First-principles data

* isolated neutral N–Ir diatomic system, lowest electronic state found, relative to the separated-atom limit: scalar-relativistic MP2 (remark: not checked against measurements; lacks spin-orbit coupling, which matters here; far from CCSD(T), as second order isn't enough) two-body interaction energy at 1.3 Å separation -1.737 eV, two-body interaction energy at 1.4 Å separation -5.549 eV, two-body interaction energy at 1.5 Å separation -7.374 eV
* isolated neutral Ne–Te diatomic system, lowest electronic state found, relative to the separated-atom limit: scalar-relativistic CCSD(T) (remark: not checked against measurements) two-body interaction energy at 1.8 Å separation 3.547 eV, two-body interaction energy at 2 Å separation 2.169 eV, two-body interaction energy at 2.2 Å separation 1.306 eV, two-body interaction energy at 2.4 Å separation 0.683 eV, two-body interaction energy at 2.6 Å separation 0.348 eV, two-body interaction energy at 2.8 Å separation 0.172 eV
* isolated neutral O–Ne diatomic system, lowest electronic state found, relative to the separated-atom limit: scalar-relativistic MP2 (remark: not checked against measurements) two-body interaction energy at 0.07 Å separation 10410.0 eV, two-body interaction energy at 0.1 Å separation 6187.3 eV, two-body interaction energy at 0.125 Å separation 4335.9 eV, two-body interaction energy at 0.15 Å separation 3187.2 eV, two-body interaction energy at 0.2 Å separation 1920.0 eV, two-body interaction energy at 0.25 Å separation 1263.1 eV
* isolated neutral Na–Mn diatomic system, lowest electronic state found, relative to the separated-atom limit: scalar-relativistic CCSD(T) (remark: not checked against measurements) two-body interaction energy at 2 Å separation 2.330 eV, two-body interaction energy at 2.2 Å separation 1.274 eV, two-body interaction energy at 2.4 Å separation 0.607 eV, two-body interaction energy at 2.6 Å separation 0.207 eV, two-body interaction energy at 2.8 Å separation -0.015 eV
* isolated neutral Cl–W diatomic system, lowest electronic state found, relative to the separated-atom limit: scalar-relativistic ωB97M-V (remark: not checked against measurements; lacks spin-orbit coupling, which matters here) two-body interaction energy at 1 Å separation 132.0 eV, two-body interaction energy at 1.1 Å separation 84.71 eV, two-body interaction energy at 1.2 Å separation 53.70 eV, two-body interaction energy at 1.3 Å separation 33.62 eV, two-body interaction energy at 1.4 Å separation 20.41 eV, two-body interaction energy at 1.5 Å separation 11.49 eV
* an isolated pair of neutral Cl atoms, lowest electronic state found, relative to the separate atoms: scalar-relativistic PBE0 (remark: not checked against measurements) two-body interaction energy at 0.15 Å separation 10254.6 eV, two-body interaction energy at 0.2 Å separation 5890.0 eV, two-body interaction energy at 0.25 Å separation 3725.3 eV, two-body interaction energy at 0.3 Å separation 2564.0 eV, two-body interaction energy at 0.35 Å separation 1820.6 eV, two-body interaction energy at 0.4 Å separation 1289.8 eV
* isolated neutral H–Xe diatomic system, lowest electronic state found, relative to the separated-atom limit: scalar-relativistic Hartree-Fock (remark: not checked against measurements) two-body interaction energy at 0.05 Å separation 10036.6 eV, two-body interaction energy at 0.07 Å separation 6264.0 eV, two-body interaction energy at 0.1 Å separation 3636.2 eV, two-body interaction energy at 0.125 Å separation 2520.8 eV, two-body interaction energy at 0.15 Å separation 1848.2 eV, two-body interaction energy at 0.2 Å separation 1111.0 eV
* isolated neutral Mn–Y diatomic system, lowest electronic state found, relative to the separated-atom limit: scalar-relativistic Hartree-Fock (remark: not checked against measurements) two-body interaction energy at 0.25 Å separation 10031.7 eV, two-body interaction energy at 0.3 Å separation 6670.1 eV, two-body interaction energy at 0.35 Å separation 4433.6 eV, two-body interaction energy at 0.4 Å separation 3061.8 eV, two-body interaction energy at 0.45 Å separation 2201.7 eV, two-body interaction energy at 0.5 Å separation 1618.3 eV
* isolated neutral Na–Bi diatomic system, lowest electronic state found, relative to the separated-atom limit: scalar-relativistic CCSD(T) (remark: not checked against measurements; lacks spin-orbit coupling, which matters here) two-body interaction energy at 2.6 Å separation -0.754 eV
* an isolated pair of neutral N and Na atoms, lowest electronic state found, relative to the separate atoms: scalar-relativistic PBE0 (remark: not checked against measurements) two-body interaction energy at 1.3 Å separation 6.796 eV, two-body interaction energy at 1.4 Å separation 4.546 eV, two-body interaction energy at 1.5 Å separation 2.509 eV, two-body interaction energy at 1.6 Å separation 1.167 eV, two-body interaction energy at 1.8 Å separation -0.195 eV, two-body interaction energy at 2 Å separation -0.890 eV
* isolated neutral C–Cr diatomic system, lowest electronic state found, relative to the separated-atom limit: scalar-relativistic ωB97M-V (remark: not checked against measurements) two-body interaction energy at 1.4 Å separation -2.011 eV
* isolated neutral He–As diatomic system, lowest electronic state found, relative to the separated-atom limit: scalar-relativistic ωB97M-V (remark: not checked against measurements) two-body interaction energy at 0.07 Å separation 8024.4 eV, two-body interaction energy at 0.1 Å separation 4704.7 eV, two-body interaction energy at 0.125 Å separation 3282.9 eV, two-body interaction energy at 0.15 Å separation 2391.4 eV, two-body interaction energy at 0.2 Å separation 1368.7 eV, two-body interaction energy at 0.25 Å separation 843.4 eV
* isolated neutral Sn–Ba diatomic system, lowest electronic state found, relative to the separated-atom limit: scalar-relativistic CCSD(T) (remark: not checked against measurements) two-body interaction energy at 0.45 Å separation 5024.5 eV, two-body interaction energy at 0.5 Å separation 3703.9 eV, two-body interaction energy at 0.6 Å separation 2062.1 eV, two-body interaction energy at 0.7 Å separation 1228.7 eV, two-body interaction energy at 0.8 Å separation 780.6 eV, two-body interaction energy at 0.9 Å separation 497.6 eV
* isolated neutral Na–Au diatomic system, lowest electronic state found, relative to the separated-atom limit: scalar-relativistic ωB97M-V (remark: not checked against measurements) two-body interaction energy at 0.6 Å separation 723.5 eV, two-body interaction energy at 0.7 Å separation 426.3 eV, two-body interaction energy at 0.8 Å separation 261.6 eV, two-body interaction energy at 0.9 Å separation 165.1 eV, two-body interaction energy at 1 Å separation 106.2 eV, two-body interaction energy at 1.1 Å separation 68.92 eV
* isolated neutral Li–Nb diatomic system, lowest electronic state found, relative to the separated-atom limit: scalar-relativistic CCSD(T) (remark: not checked against measurements) two-body interaction energy at 0.8 Å separation 67.07 eV, two-body interaction energy at 0.9 Å separation 42.92 eV, two-body interaction energy at 1 Å separation 27.40 eV, two-body interaction energy at 1.1 Å separation 17.46 eV, two-body interaction energy at 1.2 Å separation 11.19 eV, two-body interaction energy at 1.3 Å separation 7.311 eV
* isolated neutral Na–Tl diatomic system, lowest electronic state found, relative to the separated-atom limit: scalar-relativistic r2SCAN (remark: not checked against measurements; lacks spin-orbit coupling, which matters here) two-body interaction energy at 0.9 Å separation 181.4 eV, two-body interaction energy at 1 Å separation 118.2 eV, two-body interaction energy at 1.1 Å separation 76.52 eV, two-body interaction energy at 1.2 Å separation 49.96 eV, two-body interaction energy at 1.3 Å separation 33.08 eV, two-body interaction energy at 1.4 Å separation 22.25 eV
* isolated neutral N–Bi diatomic system, lowest electronic state found, relative to the separated-atom limit: scalar-relativistic LDA (remark: not checked against measurements) two-body interaction energy at 0.2 Å separation 9165.9 eV, two-body interaction energy at 0.25 Å separation 5715.8 eV, two-body interaction energy at 0.3 Å separation 3721.9 eV, two-body interaction energy at 0.35 Å separation 2518.7 eV, two-body interaction energy at 0.4 Å separation 1771.2 eV, two-body interaction energy at 0.45 Å separation 1282.3 eV
* isolated neutral Xe–La diatomic system, lowest electronic state found, relative to the separated-atom limit: scalar-relativistic CCSD(T) (remark: not checked against measurements; less sure, as one determinant describes the pair poorly) two-body interaction energy at 1.1 Å separation 246.9 eV, two-body interaction energy at 1.4 Å separation 94.06 eV
* isolated neutral H–Cr diatomic system, lowest electronic state found, relative to the separated-atom limit: scalar-relativistic LDA (remark: not checked against measurements) two-body interaction energy at 0.05 Å separation 4865.1 eV, two-body interaction energy at 0.07 Å separation 3093.1 eV, two-body interaction energy at 0.1 Å separation 1839.7 eV, two-body interaction energy at 0.125 Å separation 1302.5 eV, two-body interaction energy at 0.15 Å separation 971.2 eV, two-body interaction energy at 0.2 Å separation 593.1 eV
* isolated neutral La–Tl diatomic system, lowest electronic state found, relative to the separated-atom limit: scalar-relativistic CCSD(T) (remark: not checked against measurements; lacks spin-orbit coupling, which matters here) two-body interaction energy at 1.2 Å separation 159.1 eV, two-body interaction energy at 1.3 Å separation 107.2 eV, two-body interaction energy at 1.4 Å separation 73.55 eV, two-body interaction energy at 1.5 Å separation 51.03 eV, two-body interaction energy at 1.6 Å separation 35.57 eV, two-body interaction energy at 1.8 Å separation 17.15 eV
* isolated neutral Cl–Au diatomic system, lowest electronic state found, relative to the separated-atom limit: scalar-relativistic ωB97M-V (remark: not checked against measurements) two-body interaction energy at 0.7 Å separation 623.6 eV, two-body interaction energy at 0.8 Å separation 373.1 eV, two-body interaction energy at 0.9 Å separation 225.4 eV, two-body interaction energy at 1 Å separation 138.9 eV, two-body interaction energy at 1.1 Å separation 87.00 eV, two-body interaction energy at 1.2 Å separation 54.81 eV
* isolated neutral Fe–Ag diatomic system, lowest electronic state found, relative to the separated-atom limit: scalar-relativistic Hartree-Fock (remark: not checked against measurements) two-body interaction energy at 1.3 Å separation 41.22 eV, two-body interaction energy at 1.4 Å separation 27.08 eV, two-body interaction energy at 1.5 Å separation 17.91 eV, two-body interaction energy at 1.6 Å separation 11.91 eV, two-body interaction energy at 1.8 Å separation 5.269 eV, two-body interaction energy at 2 Å separation 2.202 eV
* isolated neutral N–Ti diatomic system, lowest electronic state found, relative to the separated-atom limit: scalar-relativistic CCSD(T) (remark: not checked against measurements) two-body interaction energy at 1.4 Å separation -3.724 eV
* isolated neutral P–Nb diatomic system, lowest electronic state found, relative to the separated-atom limit: scalar-relativistic MP2 (remark: not checked against measurements) two-body interaction energy at 1.3 Å separation 26.98 eV, two-body interaction energy at 1.4 Å separation 16.24 eV, two-body interaction energy at 1.5 Å separation 8.728 eV, two-body interaction energy at 1.6 Å separation 3.485 eV, two-body interaction energy at 1.8 Å separation -2.263 eV, two-body interaction energy at 2 Å separation -4.246 eV
* isolated neutral Tc–Ir diatomic system, lowest electronic state found, relative to the separated-atom limit: scalar-relativistic CCSD(T) (remark: not checked against measurements) two-body interaction energy at 0.35 Å separation 11006.4 eV, two-body interaction energy at 0.4 Å separation 7548.9 eV
* isolated neutral S–W diatomic system, lowest electronic state found, relative to the separated-atom limit: scalar-relativistic CCSD(T) (remark: not checked against measurements; lacks spin-orbit coupling, which matters here; less sure, as one determinant describes the pair poorly) two-body interaction energy at 1.8 Å separation -3.133 eV, two-body interaction energy at 2 Å separation -4.723 eV
* isolated neutral Na–Sc diatomic system, lowest electronic state found, relative to the separated-atom limit: scalar-relativistic LDA (remark: not checked against measurements) two-body interaction energy at 1.5 Å separation 7.977 eV, two-body interaction energy at 1.6 Å separation 5.348 eV, two-body interaction energy at 1.8 Å separation 2.458 eV, two-body interaction energy at 2 Å separation 1.061 eV, two-body interaction energy at 2.2 Å separation 0.288 eV, two-body interaction energy at 2.4 Å separation -0.156 eV
* isolated neutral Ta–Re diatomic system, lowest electronic state found, relative to the separated-atom limit: scalar-relativistic PBE0 (remark: not checked against measurements) two-body interaction energy at 1 Å separation 262.8 eV
* isolated neutral Cd–Tl diatomic system, lowest electronic state found, relative to the separated-atom limit: scalar-relativistic LDA (remark: not checked against measurements; lacks spin-orbit coupling, which matters here) two-body interaction energy at 2 Å separation 3.961 eV, two-body interaction energy at 2.2 Å separation 1.165 eV, two-body interaction energy at 2.4 Å separation -0.020 eV, two-body interaction energy at 2.6 Å separation -0.482 eV, two-body interaction energy at 2.8 Å separation -0.616 eV
* an isolated pair of neutral Te and Pb atoms, lowest electronic state found, relative to the separate atoms: scalar-relativistic CCSD(T) (remark: not checked against measurements; lacks spin-orbit coupling, which matters here) two-body interaction energy at 2 Å separation 2.035 eV, two-body interaction energy at 2.2 Å separation -1.835 eV, two-body interaction energy at 2.4 Å separation -3.393 eV
* isolated neutral H–Bi diatomic system, lowest electronic state found, relative to the separated-atom limit: scalar-relativistic ωB97M-V (remark: not checked against measurements) two-body interaction energy at 0.07 Å separation 8885.8 eV, two-body interaction energy at 0.1 Å separation 5054.5 eV, two-body interaction energy at 0.125 Å separation 3444.4 eV, two-body interaction energy at 0.15 Å separation 2452.3 eV, two-body interaction energy at 0.2 Å separation 1369.6 eV, two-body interaction energy at 0.25 Å separation 851.3 eV
* isolated neutral Ni–Hg diatomic system, lowest electronic state found, relative to the separated-atom limit: scalar-relativistic MP2 (remark: not checked against measurements) two-body interaction energy at 0.8 Å separation 465.0 eV, two-body interaction energy at 0.9 Å separation 284.2 eV, two-body interaction energy at 1 Å separation 179.0 eV, two-body interaction energy at 1.1 Å separation 114.5 eV, two-body interaction energy at 1.2 Å separation 73.72 eV, two-body interaction energy at 1.3 Å separation 47.21 eV